DFT results

When Bi2NiOsO8 [P-1] is calculated with r2SCAN+U, the Os–O nearest-neighbor distance is 1.85 angstrom, the Ni–O nearest-neighbor distance is 1.92 angstrom and the Bi–O nearest-neighbor distance is 2.15 angstrom. When BaPtAuSb2 [P21/m] is calculated with r2SCAN+rVV10, the Pt–Sb nearest-neighbor distance is 2.66 angstrom, the Au–Sb nearest-neighbor distance is 2.83 angstrom and the Ba–Au nearest-neighbor distance is 3.46 angstrom. We ran DFT-r2SCAN on Zr6In2C [P4/mmm] and found that its Zr–C nearest-neighbor distance is 2.28 angstrom, its shortest Zr–Zr distance is 3.13 angstrom and its Zr–In nearest-neighbor distance is 3.19 angstrom. We ran DFT-r2SCAN on K10Be4O9 [P-1] and found that its Be–O nearest-neighbor distance is 1.54 angstrom and its K–O nearest-neighbor distance is 2.59 angstrom. When YAgGa6 [P4/mmm] is calculated with DFT-r2SCAN, the shortest Ga–Ga distance is 2.38 angstrom, the Ag–Ga nearest-neighbor distance is 2.62 angstrom and the Y–Ga nearest-neighbor distance is 3.31 angstrom. We ran DFT-r2SCAN on FeCuZn2 [R-3m] and found that its Cu–Zn nearest-neighbor distance is 2.59 angstrom and its Fe–Zn nearest-neighbor distance is 2.62 angstrom. When NaAgPdCl6 [P4_2nm] is calculated with DFT-r2SCAN, the Pd–Cl nearest-neighbor distance is 2.35 angstrom, the Ag–Cl nearest-neighbor distance is 2.61 angstrom and the Na–Cl nearest-neighbor distance is 2.74 angstrom. We ran DFT-r2SCAN on Li2PbF6 [P-31m] and found that its Li–F nearest-neighbor distance is 2.00 angstrom and its Pb–F nearest-neighbor distance is 2.08 angstrom. When Sr2ScGaO5 [Cmc2_1] is calculated with DFT-r2SCAN, the Ga–O nearest-neighbor distance is 1.81 angstrom, the Sc–O nearest-neighbor distance is 1.97 angstrom and the Sr–O nearest-neighbor distance is 2.51 angstrom. When K3Y3TiSe8 [R-3m] is calculated with r2SCAN+rVV10, the Ti–Se nearest-neighbor distance is 2.63 angstrom, the Y–Se nearest-neighbor distance is 2.84 angstrom and the K–Se nearest-neighbor distance is 3.24 angstrom. We ran r2SCAN+U on Na3Co(CO3)2Cl [Fd-3] and found that its C–O nearest-neighbor distance is 1.29 angstrom, its Co–O nearest-neighbor distance is 2.11 angstrom, its Na–O nearest-neighbor distance is 2.34 angstrom and its Na–Cl nearest-neighbor distance is 2.83 angstrom. When Ag2WS4 [I-42m] is calculated with r2SCAN+rVV10, the W–S nearest-neighbor distance is 2.24 angstrom and the Ag–S nearest-neighbor distance is 2.52 angstrom.